Ga-Zn-O in the amorphous phase (Ga:Zn at. ratio 2:1), O atom (of a hydroxyl; neighbours Ga at 1.86 Å (which has 4 O), Ga at 2.00 Å (5 O); H at 0.979 Å; 0.98 Å from the defect) at interstitial H (charge -1; as a hydroxyl; nearest metals Ga at 2.4 Å, Ga at 2.6 Å, Ga at 2.9 Å, Zn at 3.0 Å and Ga at 3.1 Å) by DFT (r2SCAN) (remark: such values missed their lab check; a learned potential made the glass; metals trap two of the electrons) -> quadrupole coupling C_Q of ¹⁷O 7.59 MHz, field-gradient asymmetry η 0.64
amorphous In-Zn oxide (In:Zn = 5:1), O atom (bonded to 3 In and 1 Zn at 2.11 to 2.39 Å), defect-free, quenched sample 5 by DFT (r2SCAN) (remark: such values missed their lab check; a learned potential made the glass) -> quadrupole coupling C_Q of ¹⁷O -2.88 MHz, field-gradient asymmetry η 0.77
In-Zn-O in the amorphous phase (In:Zn at. ratio 2:1), O atom (bonded to 3 In and 1 Zn; 3.07 Å from the defect) at an O vacancy holding one H (charge +1; as H on metal; the missing O was bonded to 1 In and 2 Zn; nearest metals Zn at 1.9 Å, In at 1.9 Å, Zn at 2.4 Å, In at 3.4 Å and In at 3.5 Å) by HSE06 on r2SCAN geometries (remark: such values missed their lab check; a learned potential made the glass) -> quadrupole coupling C_Q of ¹⁷O 3.48 MHz
amorphous In-Ga-Zn oxide (In:Ga:Zn = 2:3:1), O atom (bonded to 3 In and 1 Zn at 1.94 to 2.29 Å), defect-free, quenched sample 3 by DFT (r2SCAN) (remark: such values missed their lab check; a learned potential made the glass) -> quadrupole coupling C_Q of ¹⁷O 3.89 MHz, field-gradient asymmetry η 0.14
In-Ga-O in the amorphous phase (In:Ga at. ratio 1:1), O atom (bonded to 2 In and 1 Ga at 1.85 to 2.16 Å), undefected host, quenched structure no. 7 by HSE06 on r2SCAN geometries (remark: such values missed their lab check; a learned potential made the glass) -> quadrupole coupling C_Q of ¹⁷O 5.95 MHz
Ga-Zn-O in the amorphous phase (Ga:Zn at. ratio 1:2), O atom (bonded to 2 Ga and 1 Zn; 3.73 Å from the defect) at interstitial H (charge +1; as a hydroxyl; nearest metals Ga at 2.3 Å, Zn at 2.4 Å, Ga at 2.4 Å, Ga at 2.6 Å and Zn at 2.7 Å) by DFT (r2SCAN) (remark: such values missed their lab check; a learned potential made the glass) -> quadrupole coupling C_Q of ¹⁷O 5.76 MHz, field-gradient asymmetry η 0.20
amorphous In-Ga-Zn oxide (In:Ga:Zn = 1:1:2), O atom (neighbours Ga at 1.79 Å (which has 4 O), Zn at 1.97 Å (4 O), In at 2.06 Å (5 O); 2.7 Å from the defect) at an O vacancy (charge +2; the missing O was bonded to 2 Ga and 1 Zn; nearest metals Zn at 2.6 Å, Ga at 2.9 Å, Ga at 3.0 Å, Zn at 3.1 Å and Zn at 3.2 Å) by HSE06 on r2SCAN geometries (remark: such values missed their lab check; a learned potential made the glass; includes a lasting rearrangement of the glass) -> quadrupole coupling C_Q of ¹⁷O 4.78 MHz, field-gradient asymmetry η 0.27
amorphous Ga2O3, O atom (neighbours Ga at 1.85 Å (which has 4 O), Ga at 1.89 Å (4 O), Ga at 2.07 Å (5 O); 2.68 Å from the defect) at interstitial H (charge -1; as H on metal; nearest metals Ga at 1.6 Å, Ga at 2.3 Å, Ga at 3.0 Å, Ga at 3.1 Å and Ga at 3.2 Å) by DFT (r2SCAN) (remark: such values missed their lab check; a learned potential made the glass; usually not the lowest form at this charge) -> quadrupole coupling C_Q of ¹⁷O 5.71 MHz, field-gradient asymmetry η 0.35
a-In–Ga–Zn–O with cation ratio In:Ga:Zn = 1:1:4, O atom (bonded to 1 In and 2 Ga; 3.58 Å from the defect) at interstitial H (charge -1; as H on metal; nearest metals Zn at 1.8 Å, Ga at 1.8 Å, Zn at 2.2 Å, Zn at 2.5 Å and Zn at 2.7 Å) by DFT (r2SCAN) (remark: such values missed their lab check; a learned potential made the glass; usually not the lowest form at this charge) -> quadrupole coupling C_Q of ¹⁷O 4.99 MHz, field-gradient asymmetry η 0.14
a-In–Ga–Zn–O with cation ratio In:Ga:Zn = 4:1:1, O atom (bonded to 2 In and 1 Ga at 1.89 to 2.14 Å), undefected host, quenched structure no. 5 by DFT (r2SCAN) (remark: such values missed their lab check; a learned potential made the glass) -> quadrupole coupling C_Q of ¹⁷O 4.84 MHz, field-gradient asymmetry η 0.55
In-Ga-O in the amorphous phase (In:Ga at. ratio 2:1), O atom (bonded to 2 In and 1 Ga; 1.52 Å from the defect) at an O vacancy holding two H (charge +2; as one H on metal and a hydroxyl; the missing O was bonded to 1 In and 2 Ga; nearest metals Ga at 1.8 Å, Ga at 2.0 Å, In at 2.6 Å, In at 3.3 Å and In at 3.3 Å) by DFT (r2SCAN) (remark: such values missed their lab check; a learned potential made the glass; includes a lasting rearrangement of the glass; the sign means little, as η is near 1) -> quadrupole coupling C_Q of ¹⁷O 3.98 MHz, field-gradient asymmetry η 0.99
a-In–Ga–Zn–O with cation ratio In:Ga:Zn = 1:4:1, O atom (bonded to 1 In, 1 Ga and 1 Zn; 3.39 Å from the defect) at an O vacancy holding one H (charge +1; as H on metal; the missing O was bonded to 3 Ga; nearest metals Ga at 1.8 Å, Ga at 2.0 Å, Ga at 2.5 Å, Ga at 3.4 Å and In at 3.6 Å) by DFT (r2SCAN) (remark: such values missed their lab check; a learned potential made the glass) -> quadrupole coupling C_Q of ¹⁷O 5.34 MHz, field-gradient asymmetry η 0.43